Crystal	Symmetry	Case	Theory	Result
AuCoSi4	#166	+0.8% biaxial strain in the (10-10) plane	PBE	D(E) averaged from about 0.2 eV below to about 0.2 eV above EF 0.368 states/eV per atom; strain energy 1.127 meV per atom; mean biaxial stress (tension positive) 1.449 GPa
MgInAlO4	R3m	-2.4% uniaxial strain along [0001]	PBEsol	effective mass of electrons 0.30 m0